Computed values

Formula, System, Method, Remark, Result
"Si dangling-bond defect (nearest neighbors: two O, one Si) near the Si₀.₇₅Ge₀.₂₅(110)/SiO₂ interface with the Si₀.₇₅Ge₀.₂₅ epitaxially strained to Si", "1.4 Å into the amorphous SiO2 from interface 1, total charge 0, reaction: Si-H → bare Si + H on a nearby anion", RPBE + transition-state theory with a kT/h prefactor, one path at one site in one model; the same calculation in HSE06 missed its lab check, log10 of the forward rate constant (s⁻¹) from the ZPE-corrected barrier at 125 °C -25.4; log10 of the forward rate constant (s⁻¹) from the ZPE-corrected barrier at 400 °C -9.5; log10 of the ZPE-corrected reverse rate constant in s⁻¹ at 125 °C 4.0; log10 of the ZPE-corrected reverse rate constant in s⁻¹ at 400 °C 7.9
"threefold-coordinated Ge atom with one dangling bond and three Ge neighbours, near the interface between GeO₂ and Ge(001)", "1.5 Å into the Ge from interface 2, total charge +1, reaction: Ge-H + H on an anion → bare Ge + H2", HSE06 + transition-state theory with a kT/h prefactor, one path at one site in one model; the reactants have a lower arrangement; not checked against measurements, log10 of the forward rate constant (s⁻¹) from the ZPE-corrected barrier at 125 °C -4.0; log10 of the forward rate constant (s⁻¹) from the ZPE-corrected barrier at 400 °C 3.1
Si dangling bond (backed by two Si and one O) near the interface of SiO2 on Si(001) under 1.5% biaxial tension, "0.7 Å into the Si from interface 2, total charge 0, reaction: Si• + H2 → Si-H + H", RPBE + transition-state theory with a kT/h prefactor, "one path at one site in one model; the released atom ends up bonded, not free; the same calculation in HSE06 missed its lab check", log10 of the forward rate constant (s⁻¹) from the ZPE-corrected barrier at 125 °C 9.5; log10 of the forward rate constant (s⁻¹) from the ZPE-corrected barrier at 400 °C 11.1; log10 of the ZPE-corrected reverse rate constant in s⁻¹ at 125 °C 9.0; log10 of the ZPE-corrected reverse rate constant in s⁻¹ at 400 °C 10.9
•Ga≡As3 defect near the HfO₂/GaAs(110) interface, "1.0 Å into the GaAs from interface 2, the lower (110) face of GaAs against HfO2, total charge 0, reaction: Ga• + H2 → Ga-H + H", r2SCAN+rVV10 + transition-state theory with a kT/h prefactor, "one path at one site in one model; the released atom ends up bonded, not free; not checked against measurements", log10 of the forward rate constant (s⁻¹) from the ZPE-corrected barrier at 125 °C 7.7; log10 of the forward rate constant (s⁻¹) from the ZPE-corrected barrier at 400 °C 10.1; log10 of the ZPE-corrected reverse rate constant in s⁻¹ at 125 °C 7.4; log10 of the ZPE-corrected reverse rate constant in s⁻¹ at 400 °C 9.9
an O vacancy near the interface of amorphous Al2O3 on amorphous In3GaZn2O8, "6.6 Å into the amorphous In3GaZn2O8 from interface 2, total charge +1, reaction: H in the O vacancy → the vacancy + H on a nearby anion", HISS + transition-state theory with a kT/h prefactor, one path at one site in one model; not checked against measurements, log10 of the forward rate constant (s⁻¹) from the ZPE-corrected barrier at 125 °C -1.4; log10 of the forward rate constant (s⁻¹) from the ZPE-corrected barrier at 400 °C 4.7
oxygen vacancy near the a-HfO₂/a-In₂O₃ interface, "1.0 Å into the amorphous HfO2 from interface 1, total charge +1, reaction: H in the O vacancy → the vacancy + H on a nearby anion", HSE06 + transition-state theory with a kT/h prefactor, one path at one site in one model; not checked against measurements, log10 of the forward rate constant (s⁻¹) from the ZPE-corrected barrier at 125 °C -6.6; log10 of the forward rate constant (s⁻¹) from the ZPE-corrected barrier at 400 °C 1.6; log10 of the ZPE-corrected reverse rate constant in s⁻¹ at 125 °C -6.3; log10 of the ZPE-corrected reverse rate constant in s⁻¹ at 400 °C 1.8
"dangling bond on a silicon atom with two Si and one O nearest neighbors, in the vicinity of the interface of the Si(001)/SiO₂/HfO₂ stack", "0.5 Å into the Si from interface 4, the lower (001) face of Si against SiO2, total charge 0, reaction: Si-H → bare Si + H in a nearby bond", HISS + transition-state theory with a kT/h prefactor, one path at one site in one model; the bonds that change differ from those named; the same calculation in HSE06 missed its lab check, log10 of the forward rate constant (s⁻¹) from the ZPE-corrected barrier at 125 °C -26.0; log10 of the forward rate constant (s⁻¹) from the ZPE-corrected barrier at 400 °C -9.9; log10 of the ZPE-corrected reverse rate constant in s⁻¹ at 125 °C 0.2; log10 of the ZPE-corrected reverse rate constant in s⁻¹ at 400 °C 5.6
oxygen vacancy near the a-HfO₂/a-InGaZnO₄ interface, "2.6 Å into the amorphous InGaZnO4 from interface 2, total charge +1, reaction: H in the O vacancy → the vacancy + H on a nearby anion", HSE06 + transition-state theory with a kT/h prefactor, one path at one site in one model; not checked against measurements, log10 of the forward rate constant (s⁻¹) from the ZPE-corrected barrier at 125 °C -7.2; log10 of the forward rate constant (s⁻¹) from the ZPE-corrected barrier at 400 °C 1.3; log10 of the ZPE-corrected reverse rate constant in s⁻¹ at 125 °C -4.0; log10 of the ZPE-corrected reverse rate constant in s⁻¹ at 400 °C 3.1
regular Si-O bond near the interface of nitrided SiO2 on 4H-SiC(11-20), "0.7 Å into the amorphous SiO2 from interface 1, total charge 0, reaction: Si-O + HF → Si-F + H-O", r2SCAN+rVV10 + transition-state theory with a kT/h prefactor, one path at one site in one model; an end point may not be fully relaxed; not checked against measurements, log10 of the forward rate constant (s⁻¹) from the ZPE-corrected barrier at 125 °C -0.3; log10 of the forward rate constant (s⁻¹) from the ZPE-corrected barrier at 400 °C 5.3
an N dangling bond (backed by three Ga) near the interface of Al2SiO5 on GaN(0001), "1.0 Å into the GaN from interface 2, the N face, (000-1), of GaN against Al2SiO5, total charge 0, reaction: N• + H2 → N-H + H", HISS + transition-state theory with a kT/h prefactor, one path at one site in one model; not checked against measurements, log10 of the forward rate constant (s⁻¹) from the ZPE-corrected barrier at 125 °C 9.3; log10 of the forward rate constant (s⁻¹) from the ZPE-corrected barrier at 400 °C 11.0; log10 of the ZPE-corrected reverse rate constant in s⁻¹ at 125 °C 4.0; log10 of the ZPE-corrected reverse rate constant in s⁻¹ at 400 °C 7.9
Si dangling bond (backed by two O and one Ge) near the interface of SiO2 on Ge(001), "1.1 Å into the amorphous SiO2 from interface 2, total charge +1, reaction: Si-H + H on an anion → bare Si + H2", r2SCAN + transition-state theory with a kT/h prefactor, one path at one site in one model; the bonds that change differ from those named; the reactants have a lower arrangement; the same calculation in HSE06 missed its lab check, log10 of the forward rate constant (s⁻¹) from the ZPE-corrected barrier at 125 °C 8.6; log10 of the forward rate constant (s⁻¹) from the ZPE-corrected barrier at 400 °C 10.6
oxygen vacancy near the a-Al₂O₃/a-InGa₃Zn₂O₈ interface, "0.7 Å into the amorphous Al2O3 from interface 1, total charge +1, reaction: H in the O vacancy → the vacancy + H on a nearby anion", r2SCAN + transition-state theory with a kT/h prefactor, one path at one site in one model; not checked against measurements, log10 of the forward rate constant (s⁻¹) from the ZPE-corrected barrier at 125 °C -19.0; log10 of the forward rate constant (s⁻¹) from the ZPE-corrected barrier at 400 °C -5.7
Si dangling bond back-bonded to three N atoms near the interface of Si₃N₄ on the polar faces of GaN, "1.0 Å into the amorphous Si3N4 from interface 2, the N face, (000-1), of GaN against Si3N4, total charge 0, reaction: Si-H + HF → Si-F + H2", RPBE + transition-state theory with a kT/h prefactor, one path at one site in one model; not checked against measurements, log10 of the forward rate constant (s⁻¹) from the ZPE-corrected barrier at 125 °C -9.8; log10 of the forward rate constant (s⁻¹) from the ZPE-corrected barrier at 400 °C -0.3; log10 of the ZPE-corrected reverse rate constant in s⁻¹ at 125 °C -5.9; log10 of the ZPE-corrected reverse rate constant in s⁻¹ at 400 °C 2.0
O vacancy near the interface of monoclinic HfO₂ with its (001) face on amorphous SiO₂, "5.9 Å into the monoclinic HfO2 from interface 1, total charge +2, reaction: H in the O vacancy + H on a nearby anion → the vacancy + H2", HISS + transition-state theory with a kT/h prefactor, one path at one site in one model; the reactants have a lower arrangement; not checked against measurements, log10 of the forward rate constant (s⁻¹) from the ZPE-corrected barrier at 125 °C 0.7; log10 of the forward rate constant (s⁻¹) from the ZPE-corrected barrier at 400 °C 5.9
regular As-As bond near the Al₂O₃/As-terminated In₀.₅Ga₀.₅As(001) interface, "1.2 Å into the In0.5Ga0.5As from interface 1, the upper As-terminated (001) face of In0.5Ga0.5As against Al2O3, total charge +1, reaction: among the atoms of As-H-As, a step that breaks As-As and As-H and forms As-As, O-H and Al-O", HSE06 + transition-state theory with a kT/h prefactor, "one path at one site in one model; a more direct path may be much lower; more than one step, with one saddle converged; not checked against measurements", log10 of the forward rate constant (s⁻¹) from the ZPE-corrected barrier at 125 °C -16.2; log10 of the forward rate constant (s⁻¹) from the ZPE-corrected barrier at 400 °C -4.1
"a Si dangling bond (backed by one Ge, one O and one Si) near the interface of HfO2/SiO2 on Si0.75Ge0.25(001) strained to Si", "0.6 Å into the Si0.75Ge0.25 from interface 1, the upper (001) face of Si0.75Ge0.25 against SiO2, total charge 0, reaction: Si-H + H′2 → Si-H′ + HH′", HSE06 + transition-state theory with a kT/h prefactor, "one path at one site in one model; an end point may not be fully relaxed; more than one step, with one saddle converged; this method missed its lab check", log10 of the forward rate constant (s⁻¹) from the ZPE-corrected barrier at 125 °C -9.9; log10 of the forward rate constant (s⁻¹) from the ZPE-corrected barrier at 400 °C -0.4; log10 of the ZPE-corrected reverse rate constant in s⁻¹ at 125 °C -13.4; log10 of the ZPE-corrected reverse rate constant in s⁻¹ at 400 °C -2.4
O vacancy near the interface of orthorhombic Hf₀.₅Zr₀.₅O₂(100) on amorphous SiO₂, "5.9 Å into the orthorhombic Hf0.5Zr0.5O2 from interface 1, total charge +1, reaction: H in the O vacancy → the vacancy + H on a nearby anion", r2SCAN + transition-state theory with a kT/h prefactor, one path at one site in one model; not checked against measurements, log10 of the forward rate constant (s⁻¹) from the ZPE-corrected barrier at 125 °C -23.9; log10 of the forward rate constant (s⁻¹) from the ZPE-corrected barrier at 400 °C -8.6
non-defect Zn-O bond near the interface of a-InGaZn₄O₇ covered by a-HfO₂, "1.9 Å into the amorphous InGaZn4O7 from interface 2, total charge 0, reaction: among the atoms of Zn-O + HF, a step that breaks Zn-O, Zn-F, O-Hf, Hf-O and O-H and forms Zn-F, O-Hf, O-H and Hf-O", HISS + transition-state theory with a kT/h prefactor, one path at one site in one model; a more direct path may be much lower; may include a change elsewhere in the stack; not checked against measurements, log10 of the forward rate constant (s⁻¹) from the ZPE-corrected barrier at 125 °C -3.6; log10 of the forward rate constant (s⁻¹) from the ZPE-corrected barrier at 400 °C 3.4; log10 of the ZPE-corrected reverse rate constant in s⁻¹ at 125 °C 1.7; log10 of the ZPE-corrected reverse rate constant in s⁻¹ at 400 °C 6.5
an O vacancy near the interface of amorphous SiO2 on monolayer MoS2, "2.5 Å into the amorphous SiO2 from interface 1, total charge 0, reaction: Si-Si + HF → Si-F + H-Si", RPBE + transition-state theory with a kT/h prefactor, one path at one site in one model; not checked against measurements, log10 of the forward rate constant (s⁻¹) from the ZPE-corrected barrier at 125 °C 2.1; log10 of the forward rate constant (s⁻¹) from the ZPE-corrected barrier at 400 °C 6.8; log10 of the ZPE-corrected reverse rate constant in s⁻¹ at 125 °C -28.7; log10 of the ZPE-corrected reverse rate constant in s⁻¹ at 400 °C -11.5
oxygen vacancy near the a-SiO₂/a-InGaZnO₄ interface, "2.2 Å into the amorphous InGaZnO4 from interface 1, total charge 0, reaction: the O vacancy + H2 → 2 H on its cations", HSE06 + transition-state theory with a kT/h prefactor, one path at one site in one model; may include a change elsewhere in the stack; not checked against measurements, log10 of the forward rate constant (s⁻¹) from the ZPE-corrected barrier at 125 °C 5.0; log10 of the forward rate constant (s⁻¹) from the ZPE-corrected barrier at 400 °C 8.4; log10 of the ZPE-corrected reverse rate constant in s⁻¹ at 125 °C 4.0; log10 of the ZPE-corrected reverse rate constant in s⁻¹ at 400 °C 7.9
nitrogen dangling bond with two Ga and one Al back-bond neighbors near the interface between Al₂O₃ and Al₀.₂₅Ga₀.₇₅N(0001), "1.1 Å into the Al0.25Ga0.75N from interface 2, the N face, (000-1), of Al0.25Ga0.75N against Al2O3, total charge 0, reaction: N-H + H′2 → N-H′ + HH′", HISS + transition-state theory with a kT/h prefactor, one path at one site in one model; not checked against measurements, log10 of the forward rate constant (s⁻¹) from the ZPE-corrected barrier at 125 °C -22.3; log10 of the forward rate constant (s⁻¹) from the ZPE-corrected barrier at 400 °C -7.7; log10 of the ZPE-corrected reverse rate constant in s⁻¹ at 125 °C -22.3; log10 of the ZPE-corrected reverse rate constant in s⁻¹ at 400 °C -7.7
Si₂N₂O on Si(001), "Si dangling bond (backed by three Si, a centre of the Pb family) near the interface, 0.8 Å into the Si from interface 1, total charge 0, reaction: Si-H + H2O → Si-OH + H2", RPBE + transition-state theory with a kT/h prefactor, one path at one site in one model; the bonds that change differ from those named; not checked against measurements, log10 of the forward rate constant (s⁻¹) from the ZPE-corrected barrier at 125 °C -10.8; log10 of the forward rate constant (s⁻¹) from the ZPE-corrected barrier at 400 °C -0.9; log10 of the ZPE-corrected reverse rate constant in s⁻¹ at 125 °C -15.2; log10 of the ZPE-corrected reverse rate constant in s⁻¹ at 400 °C -3.5
Al₂O₃/GaN(0001) interface with a nearby oxygen vacancy, "4.8 Å into the amorphous Al2O3 from interface 1, the Ga face, (0001), of GaN against Al2O3, total charge +1, reaction: H in the O vacancy → the vacancy + H on a nearby anion", r2SCAN + transition-state theory with a kT/h prefactor, one path at one site in one model; not checked against measurements, log10 of the forward rate constant (s⁻¹) from the ZPE-corrected barrier at 125 °C -12.1; log10 of the forward rate constant (s⁻¹) from the ZPE-corrected barrier at 400 °C -1.6; log10 of the ZPE-corrected reverse rate constant in s⁻¹ at 125 °C 0.8; log10 of the ZPE-corrected reverse rate constant in s⁻¹ at 400 °C 6.0
"N dangling bond bonded to two Si and one Al, close to the interface of Si₃N₄ on polar Al₀.₂₅Ga₀.₇₅N faces", "1.2 Å into the amorphous Si3N4 from interface 1, the metal face, (0001), of Al0.25Ga0.75N against Si3N4, total charge 0, reaction: N-H + H′2 → N-H′ + HH′", r2SCAN+rVV10 + transition-state theory with a kT/h prefactor, "one path at one site in one model; an end point may not be fully relaxed; more than one step, with one saddle converged; not checked against measurements", log10 of the forward rate constant (s⁻¹) from the ZPE-corrected barrier at 125 °C -0.7; log10 of the forward rate constant (s⁻¹) from the ZPE-corrected barrier at 400 °C 5.1